Simulation summary

Sn<sub>7</sub>S<sub>5</sub>Se<sub>2</sub> (No. 166), at a pressure of 4 GPa by r²SCAN → atomic volume 24 Å3/atom
OsSrF<sub>6</sub> (No. 166) by GGA-PBEsol → atomic volume 13 Å3/atom
Tl<sub>3</sub>AlNi<sub>6</sub>Y<sub>2</sub> (No. 12) by PET-OMat-S (machine-learned potential) → atomic volume 17 Å3/atom
HgMgBeSe<sub>3</sub> (No. 8) by r²SCAN → atomic volume 24 Å3/atom
CdCoOS (P4/nmm) by BLYP → atomic volume 17 Å3/atom
ordered Mg<sub>0.4</sub>Zn<sub>0.4</sub>Cd<sub>0.2</sub>Se<sub>0.8</sub>Te<sub>0.2</sub> (No. 8), R3m ordering, 40% unlike pairs by r²SCAN → atomic volume 27 Å3/atom
SrRhCuGe2 (I-4m2) by GGA-PBEsol → atomic volume 19 Å3/atom
NaO2Cl (Cmcm) by GGA-PBEsol → atomic volume 15 Å3/atom
ZnCuCaGe<sub>2</sub> (No. 119) by GGA-PBEsol → atomic volume 18 Å3/atom
TlY<sub>2</sub>CsTe<sub>4</sub> (No. 187) by PET-OMat-S (machine-learned potential) → atomic volume 38 Å3/atom
ordered EuLaSb<sub>0.75</sub>As<sub>0.25</sub> (No. 38) by r²SCAN → atomic volume 33 Å3/atom
Zr<sub>2</sub>HfN (No. 71), (001)-plane biaxial strain: +0.75% by GGA-PBEsol → atomic volume 18 Å3/atom